HSE run on monoclinic HfO2 (P21/c), Ta on Hf's site next to interstitial H, charge -1, spin 1/2, about C1 symmetry finished: net unpaired spin on all hydrogen atoms combined = 0.00 electrons, net unpaired spin on all hafnium atoms combined = 0.06 electrons, net unpaired spin on all oxygen atoms combined = 0.23 electrons, net unpaired spin on all tantalum atoms combined = 0.71 electrons